* the aqueous cleavage of the Ge-Si bond of GeH(OH)2-SiH3 (a cluster model of SiGe) by HF2⁻, 3 further explicit waters, etchant at 1 mol/L, an alternative to the lowest path found, associative path: ωB97M-V/C-PCM//B3LYP-D4 (remark: this method missed its lab check; ωB97M-V's barriers for Ge and SiGe are far above those from measured etch rates) ΔG‡ at 25 °C (maximum rise in G from the reactants or any prior minimum) 138.3 kJ/mol
* amorphous SiCN:H with a hydrogen content of 39 at.% (simulation cell Si36N22C28H54), reaction Si-H + HBr → Si-Br + H2 of one molecule with one Si-H bond, at one 1.47 Å bond picked as typical, with the attacked Si bonded to 1 H and 3 N, and the leaving H to 1 Si, before the molecule comes: r2SCAN+rVV10 (remark: the glass is a bond-switching model) Bader charge on the attacked Si atom 2.98 e, partial charge (Bader) on the leaving H -0.66 e
* O vacancy with 2 added F atoms near the amorphous HfO2/amorphous In2O3 interface, 5.4 Å into the a-HfO2 from interface 1: r²SCAN (remark: one site in one model; a nearby site is lower; a lower state of another sort isn't counted; a lower structure may be missing; not checked against measurements) dissociation energy into 2 separate interstitial F atoms 5.1 Å into amorphous HfO2 (positive if bound), Fermi level at the valence band maximum of amorphous In2O3 4.01 eV, F binding energy, positive when bound, referenced to 2 separate F_i 5.1 Å into a-HfO2, EF at mid-gap of a-In2O3 4.01 eV, binding energy of 2 F atoms relative to separate interstitials 5.1 Å into amorphous HfO2 (positive if bound), Fermi level at the amorphous In2O3 conduction-band edge 4.01 eV
* non-crystalline InGaZnO4, In atom (bonded to 4 O and 1 H; to 5 O without the defect; 2.00 Å from the defect) at an O vacancy holding one H (charge +1; as H on metal; the missing O was bonded to 2 In and 1 Zn; nearest metals In at 2.0 Å, In at 2.2 Å, Zn at 2.6 Å, Ga at 3.4 Å and Ga at 3.6 Å): r²SCAN (remark: not checked against measurements; a learned potential made the glass; includes a lasting rearrangement of the glass; without the cell's charged background, about 0.2 eV higher per unit of positive charge; with the core hole its sign may differ) initial-state In 1s core-level binding energy shift relative to the In average in the defect-free film 0.34 eV, defect-induced initial-state shift in the In 1s binding energy of the same atom 0.57 eV
* free-standing (001) slab of antipolar orthorhombic (Pbca) HfO2 with 6 cation layers, indices for (a, b, c) = (10.0, 5.2, 5.0) Å, 2 H2O(ads) per 52 Å² on each side: PBEsol on r2SCAN+rVV10 geometries (remark: not checked against measurements) E − E_ref (ref.: bulk monoclinic P21/c with isolated H2O at 0 K) 237.7 meV per cation, energy of the parent bulk crystal relative to the bulk monoclinic (P21/c) phase 42.3 meV per cation
* Cu2O(100) with 5.6 bridging OH per nm² (a model of copper's native oxide), reaction [C4H9S]* + Ru(EtCp)2 → EtCp* + [C4H9S]Ru(EtCp) (Ru(EtCp)2 = bis(ethylcyclopentadienyl)ruthenium) at a full inhibitor layer of butanethiol (bound by BuSH + OH* → C4H9S* + H2O; 5.6 per nm²), less one molecule per cell,, 1.43 nm² cell: HSE06-D3(BJ)//r2SCAN+rVV10 (remark: not checked against measurements; a structure isn't fully relaxed; a surface atom is drawn up, over an unknown barrier; from a constrained structure, not a true saddle) ETS relative to the separated reactants 4.46 eV, energy barrier with respect to the adsorbed state 5.14 eV
* the gas-phase reaction Al(C2H5)2I → Al(C2H5)(CH2)I + CH3: ωB97M(2)//PBE0-D3(BJ) (remark: not checked against measurements) ΔH_rxn at 298 K 351.5 kJ/mol
* wurtzite aluminium nitride (space group #186), pair made of Al-site Zr and the H interstitial (Zr_{Al}–H_{i}), ground-state configuration in each charge state: HSE (remark: the pair may not be bound; not checked against measurements) (2+/0) CTL above the VBM 2.41 eV, shift per unit pressure of the (+2/0) defect level measured from the valence band edge, ET − EV 2 meV/GPa, rate of change with pressure of EC − ET for the (+2/0) level 41 meV/GPa
* 2-atom Cu cluster on Ge(100)-(2×1):H with one H on each dimer atom, unreacted with the surface: rev-vdW-DF2 (remark: the same calculation in r2SCAN+rVV10 missed its lab check; rests on an intact structure that is metastable against reacting with the surface) energy of the heaped or upright form less the flat-lying form 0.52 eV
* free pair of neutral neon and niobium atoms, lowest-energy electronic solution found, classical scattering integral over the repulsive part of the pair potential, energy as ECM: scalar-relativistic MP2 (remark: not checked against measurements) σm at 100 eV 3.09 Å², σm at 300 eV 1.77 Å², σm at 1000 eV 0.900 Å², σm at 3000 eV 0.413 Å²
* dimerized Si(100) (2×1) fully covered by OH/H pairs, one per dimer, with the OH groups in line along one side of the row, C atom (in C5H9N2, which has no bond to the surface; bonded to 3 H and N; C-N 1.46 Å) of reacted 1,3-dimethylimidazol-2-ylidene (turned into C5H9N2 (with H from the slab, with no bond to the surface)), θ = 0.85 nm⁻²: PBEsol ΔSCF on r2SCAN+rVV10 geometries (remark: not checked against measurements; other products may be lower) core-level C 1s binding-energy shift (relative to C bonded to 3 H and N in gaseous IMe) -0.41 eV
* aqueous conversion of C10H16N2O8 (singlet, protonated at amine N ×2 and carboxyl O ×2) to C10H16N2O8 (singlet, closed by a hydrogen bond from an acidic OH to another of its oxygens, protonated at amine N ×2 and carboxyl O ×2), ligand, in any protonation state: ethylenediaminetetraacetate: r2SCAN-D4/SMD//B3LYP-D4 with no outer waters (remark: not checked against measurements) standard ΔG at 25 °C -4.8 kJ/mol
* Cl in place of one Si atom 1.9 Å below the Si-terminated TaSi2(10-12) surface, Cl relaxes off the site: rev-vdW-DF2 (remark: a host atom moved far off its site; metastable, as a structure with a displaced host atom lies lower) vertical position of Cl above the clean surface's outermost atoms -0.45 angstrom, shift of Cl from its lattice site 1.47 angstrom, d_min(Cl–Ta) 2.48 angstrom, d_min(Cl–Si) 2.83 angstrom, Bader effective charge of Cl -0.72 e, largest host-lattice atomic displacement u_max 1.32 angstrom
* gaseous Mo(MeCp)(CO)2, name: dicarbonyl(methylcyclopentadienyl)molybdenum: ωB97M-V//ωB97X-D3(BJ) (remark: a ground state's spin is unsure; spin-contaminated) cation relaxation energy (E_relaxed − E_neutral geometry) -0.31 eV
* cleavage of the Si–O bond by aqueous HF2⁻ in the Si(OH)3-OSiH3 cluster model of SiO2, 1 further explicit water, etchant at 1 mol/L, associative path: PBE0-D3(BJ)/SMD//B3LYP-D4 (remark: this method missed its lab check; with so few waters the separated reactants lie too high, so the etchant seems too reactive) Gibbs free energy of association of the separated reactants into the reactant complex at 25 °C 4.7 kJ/mol, first transition-state free energy referenced to the reactants at infinite separation (silicon–fluorine bond formation, 25 °C) 43.1 kJ/mol, ΔG of the adduct intermediate with respect to the separate reactants at 25 °C 28.1 kJ/mol, G(TS2) − G(separated reactants) for Si–O bond breaking with H transfer at 25 °C 44.3 kJ/mol, relative free energy of the product complex (PC) at 25 °C, with the sum of the isolated reactants set to zero 7.6 kJ/mol
* e + MnH(CO)2 → CO + MnH(CO)+ + 2e (dissociative ionization, gas phase): B2GP-PLYP-D3(BJ)//ωB97X-D3(BJ) (remark: not checked against measurements; a ground state's spin is unsure; spin-contaminated) thermodynamic threshold (T = 0 K) 7.07 eV
* amorphous In-Ga-Zn oxide (In:Ga:Zn = 3:1:1), Ga atom (bonded to 5 O; 3.45 Å from the defect) at interstitial H (charge -1; as H on metal; nearest metals In at 2.0 Å, In at 2.0 Å, In at 2.8 Å, In at 2.9 Å and In at 3.0 Å): HSE06 on r2SCAN geometries (remark: such values missed their lab check; a learned potential made the glass; usually not the lowest form at this charge; includes a lasting rearrangement of the glass) quadrupole interaction constant C_Q of the ⁷¹Ga nucleus 6.6 MHz
* monoclinic β-Ga2O3 (C2/m) with 4.17% of the Ga atoms replaced by La (1.6×10²¹ cm⁻³), neutral impurity under periodic boundary conditions, site surrounded by 6 O, site-symmetry group m (Cs), cell held at the undoped r2SCAN lattice, without spin-orbit coupling: TASK on r2SCAN geometries (remark: not checked against measurements) electron–dopant scattering potential (rms matrix element × cell volume) for states 0.67 Å⁻¹ apart and 1.21 eV from the band edge 47 eV Å³
* gaseous NF2Br, name: bromodifluoroamine: ωB97M-V//ωB97X-D3(BJ) (remark: not checked against measurements; spin-contaminated; not a one-electron transition, so may not be a spectrum's first strong band) VDE of the anionic complex of weakly interacting fragments 3.31 eV
* free pair of neutral rhodium and hafnium atoms, energies in the center-of-mass system, collision at zero impact parameter, lowest state found: scalar-relativistic PBE0 (remark: not checked against measurements; lacks spin-orbit coupling, which matters here) r_min(E = 1 eV) 1.669 angstrom, r_min(E = 3 eV) 1.625 angstrom, r_min(E = 10 eV) 1.519 angstrom, r_min(E = 30 eV) 1.364 angstrom, r_min(E = 100 eV) 1.147 angstrom
* gaseous TaCl5(SMe2)⁻, doublet, anion of: pentachloro(dimethyl sulfide)tantalum: ωB97X-D3(BJ) zero point energy (ZPE) 2.295 eV
* loss of Cl⁻ from gaseous CuCl(CO)⁻ to give Cu(CO): ωB97M-V//ωB97X-D3(BJ) (remark: not checked against measurements) dissociation energy (T = 0 K) 2.15 eV
* loss of one H atom from adsorbed CH3N(C)CH3 to the Al/Co-terminated CoAl(110) surface, leaving CH3N(C)CH2* and H*: RPBE//rev-vdW-DF2 reaction barrier measured from the adsorbed reactant 1.55 eV
* HfZrO4 (space group Pc), C on O's site next to a vacancy of O, polar orthorhombic phase, Hf and Zr in alternate (001) planes, charge +1, spin 1/2, on the O site with 2 Hf and 2 Zr at a mean 2.19 Å and the O site with 2 Hf and 2 Zr at a mean 2.19 Å, about C1 symmetry, nucleus: Hf with 5 O at 2.04 to 2.20 Å and 1 C at 2.19 Å, 2.19 Å from the atom with the most spin: PBEsol on HSE06 geometries (remark: this charge is never the stable one) net unpaired spin inside the atomic Voronoi polyhedron 0.011 electrons
* Hf0.5Zr0.5O2 in the tetragonal P42/nmc structure with Al replacing 6.25% of the cations, charge-balanced by vacancies on 1.56% of the O sites, coherent with the (111) plane of the polar phase at 0% biaxial strain, in its own most stable orientation, one SQS supercell (Hf15Zr15Al2O63): LDA (remark: the same calculation in r2SCAN+rVV10 missed its lab check; the tetragonal cell is distorted, and is tetragonal only on average) energy difference from the polar Pca2_1 film, E − E_film(Pca2_1) 10.2 meV per formula unit
* beryllium-doped Hf0.5Zr0.5O2 in the polar Pca2_1 phase, Be on 6.25% of cation sites with compensating V_O on 3.12% of O sites, unstressed, disorder represented by a single Hf15Zr15Be2O62 quasirandom cell: HSE (remark: not checked against measurements) computed energy band gap (counting any defect levels) 5.6 eV
* bare TiN(100) surface, reaction Ru(tmm)(CO)3 → Ru(tmm)(CO)2* + CO* (Ru(tmm)(CO)3 = tricarbonyl(trimethylenemethane)ruthenium) at a full inhibitor layer of CF3COOH (bound by CF3COOH → C2O2F3* + ½ H2; 5.6 per nm²), less one molecule per cell,, surface cell area 1.78 nm², p = 10 Pa: transition-state theory on rev-vdW-DF2//r2SCAN+rVV10 (remark: not checked against measurements; from a constrained structure, not a true saddle; its electronic state is in doubt; with estimated vibrations) Arrhenius activation energy Ea with the adsorbed state as initial state, T = 250 °C 1.32 eV, log10(k/s⁻¹) from the adsorbed state at 250 °C -1.4, log10 of the site-normalised forward rate (s⁻¹) at 250 °C, reverse step neglected -11.2
* the gas-phase dissociation MoCl2(PMe3)⁻ → MoCl2⁻ + PMe3: ωB97M-V//ωB97X-D3(BJ) (remark: not checked against measurements; a ground state's spin is unsure) dissociation energy (T = 0 K) 0.30 eV
* RhH(CO)2 adsorbed on Al/Rh-terminated RhAl(110): rev-vdW-DF2 q_Bader(ads) -0.97 e, adsorbate-induced work function change, one adsorbate per 1.01 nm² 0.33 eV, ω_max of the adsorbate (harmonic) 2022 1/cm
* cyclo[CH2CH2CH2CHCH] adsorbed on Co/Si-terminated CoSi2(110): rev-vdW-DF2 (remark: this method missed its lab check) E_ads (negative if bound) -1.38 eV, formation energy w.r.t. CH4(g) + H2(g) 3.43 eV
* CH2CH_ads on iridium (111): optB88-vdW//rev-vdW-DF2 (remark: the same calculation in rev-vdW-DF2 missed its lab check; some starts fell apart, so it may be short-lived) formation energy w.r.t. CH4(g) + H2(g) 1.36 eV
* Ga-Zn-O in the amorphous phase (Ga:Zn at. ratio 2:1), H atom (neighbours Ga at 1.54 Å (which has 3 O); nearest O at 2.74 and 2.80 Å) at an O vacancy holding one H (charge 0; as H on metal; the missing O was bonded to 2 Ga and 1 Zn; nearest metals Ga at 1.8 Å, Ga at 2.1 Å, Zn at 2.4 Å, Ga at 3.6 Å and Ga at 3.6 Å): HSE06 on r2SCAN geometries (remark: a learned potential made the glass; it may ionize in a larger cell; this form is never the stable one in HSE06) Ns↑ − Ns↓ in the atom's PAW sphere 0.010 electrons